amorphous In-Ga-Zn-O (In:Ga:Zn = 10:1:1), In atom (bonded to 5 O; to 6 O without the defect; 2.45 Å from the defect) at an O vacancy holding one H (charge +1; as H on metal; the missing O was bonded to 4 In; nearest metals In at 2.1 Å, In at 2.1 Å, In at 2.5 Å, In at 2.9 Å and Zn at 3.7 Å)
functional: r2SCAN meta-GGA
remark: such values missed their lab check, which had only other elements; a learned potential made the glass
¹¹⁵In quadrupolar coupling constant C_Q: 313 MHz
asymmetry parameter η of the electric field gradient tensor: 0.67

amorphous In-Zn oxide (In:Zn = 2:1), In atom (neighbours O at 2.05, 2.18, 2.19, 2.24 and 2.56 Å; H at 1.79 Å; nearest metal Zn at 3.02 Å; 1.79 Å from the defect) at an O vacancy holding two H (charge 0; as two H on metals; the missing O was bonded to 4 In; nearest metals In at 1.9 Å, In at 2.1 Å, In at 2.4 Å, In at 2.6 Å and In at 3.4 Å)
functional: HSE06 on r²SCAN geometries
remark: such values missed their lab check, which had only other elements; a learned potential made the glass
¹¹⁵In quadrupolar coupling constant C_Q: -369 MHz
asymmetry parameter η of the electric field gradient tensor: 0.56

amorphous In-Zn oxide (In:Zn = 5:1), In atom (bonded to 5 O; to 6 O without the defect; 2.49 Å from the defect) at an O vacancy (charge 0; the missing O was bonded to 3 In and 1 Zn; nearest metals In at 2.0 Å, In at 2.2 Å, In at 2.5 Å, Zn at 3.3 Å and In at 3.5 Å)
functional: HSE06 on r²SCAN geometries
remark: such values missed their lab check, which had only other elements; a learned potential made the glass; it may ionize in a larger cell
¹¹⁵In quadrupolar coupling constant C_Q: -286 MHz

amorphous In-Ga-Zn-O (In:Ga:Zn = 1:4:1), In atom (bonded to 5 O; 3.80 Å from the defect) at interstitial H (charge -1; as H on metal; nearest metals Ga at 1.6 Å, Ga at 2.1 Å, In at 3.1 Å, Ga at 3.3 Å and Ga at 3.4 Å)
functional: HSE06 on r²SCAN geometries
remark: such values missed their lab check, which had only other elements; a learned potential made the glass; usually not the lowest form at this charge; includes a lasting rearrangement of the glass
¹¹⁵In quadrupolar coupling constant C_Q: -323 MHz